Formula & Space group & Theory & Lowest optical phonon at the zone centre (negative if imaginary) [cm⁻¹] \\
\hline
Ca3Ga2As4 & C2/c & r²SCAN & 65.14 \\